Within TPSS, substitutional C on the N site (C_N) (next to 2 Ta and 4 V) in TaNbVN3 (Amm2, orthorhombic) (16.7% C doping) (remark: doubtful) is found to have a DOS near E_F (about ±0.4 eV) of 0.324 states/eV per atom.
Within MACE-MPA-0 (machine-learned potential), the (001) surface of IrCoGe2 (P21) (9.6 Å film) is found to have a surface energy γ of 1.13 J m-2.
A 2D sheet of WS2 (tungsten disulfide) (P6_3/mmc, hexagonal) (1 ML) was studied in PBE+D3(BJ), where its average electron effective mass equals 0.32 mₑ.
Within DFT (PBEsol), a neutral C monovacancy (v_C) in cubic vanadium carbide (simulation box of 32 atoms) is found to have an avg. 1NN radial relaxation around the defect (+ outward, − inward) of 0.135 Å and a maximum displacement of a host atom from its unrelaxed position of 0.135 Å.
B12P6As3Bi2Sb (Pm, monoclinic) was studied in PET-OMAD-S (machine-learned potential), where its transverse acoustic velocity v_T in polycrystalline form equals 4.189 km/s and its Debye characteristic temperature from elastic data equals 576.4 K.
Within DFT (PBEsol), a (100)-oriented CoNiSi2 surface (P2_1, monoclinic) (8.8 Å thin film) is found to have a surface energy γ of 2.31 J m-2.
Within HSE06@PBE, a (110)-oriented BC2N surface (P222_1, orthorhombic) (12.8 Å thin film) (remark: doubtful: the step to a band edge, which was taken from another method's bands, may not hold here) is found to have a theoretical band gap of 1.32 eV. As measured, bulk BC2N (phase not stated) has a band gap of 2.0 eV.
A sheet of GeC was studied in DFT (PBE), where its average in-plane Young's modulus Y_2D equals 141.7 N/m.
Tl3AsSe2S (Cm) was studied in HSE06@PBE, where its theoretical band gap equals 0.75 eV.
a (100)-oriented D023 zirconium trialuminide surface (4.0 Å thin film) was studied in SevenNet-l3i5 (machine-learned potential), where its surface energy γ equals 1.52 J m-2.
Within DFT (PBE), a neutral interstitial Li atom (Li_i) in ordered Ga0.25Al0.75N (Cm, monoclinic) (simulation box of 32 atoms) is found to have a maximum displacement of a host atom from its unrelaxed position of 0.159 Å.
a (010)-oriented KNa2Cl3 surface (Immm, orthorhombic) (14.8 Å thin film) was studied in HSE06 hybrid DFT, where its theoretical band gap equals 6.24 eV.